Simulation summary

Crystal	Symmetry	Case	Theory	Remark	Result
bare W(110) surface	-	reaction AlHMe2 → AlMe2* + H* (dissociative adsorption), 1.13 nm² cell	r2SCAN+rVV10	this method missed its lab check on barriers; a barrierless path may exist; a lower path may exist	surface reaction barrier from the adsorbed reactant, E_act 0.11 eV; E_TS relative to separated reactants -2.99 eV; energy barrier of the reverse step 0.20 eV
CH₃OH(ads) → CH₃O(ads) + H(ads) on Ru(0001) at a PF₃ precoverage of 2.9 nm⁻²	-	1.02 nm² cell	harmonic transition-state theory on RPBE//rev-vdW-DF2	-	log10(k_f/s⁻¹) at 200 °C 4.0; log10(k_f/s⁻¹) at 300 °C 5.6; log10(k_f/s⁻¹) at 400 °C 6.7; log10(k_rev/s⁻¹) at 300 °C, per site at unit coverages 2.5
orthorhombic antipolar HfO₂ (space group No. 61, Pbca) containing scandium on 6.25% of its cation sites and charge-balancing oxygen vacancies on 1.56% of its O sites	-	clamped to the polar phase's (111) plane at +2% biaxial strain, in its own lowest orientation, one quasi-random Hf30Sc2O63 cell	HSE06 on r2SCAN+rVV10 geometries	not checked against measurements	theoretical E_g (counting any defect levels) 5.08 eV
CuAl₂ intermetallic	I4/mcm	Mn-C pair (Mn on Cu's site and interstitial C), θ phase structure, 96-site supercell	PBEsol on rescaled r2SCAN geometries	not checked against measurements; the functionals find different magnetic states	maximum binding energy among the configurations examined (attraction positive) 0.460 eV